Calculated properties

HISS predicts that a Ge vacancy near the interface of coherently strained Si₀.₅Ge₀.₅ on a Si(001) substrate (Si₀.₅Ge₀.₅ side of interface 1, d = 2.1 Å, NN = 2 Ge + 2 Si) (remark: one site in one model; the same calculation in HSE06 missed its lab check) has a (0/-1) charge transition level above the VBM of Si₀.₅Ge₀.₅ of 0.46 eV and a (-1/-2) charge transition level above the VBM of Si₀.₅Ge₀.₅ of 0.72 eV.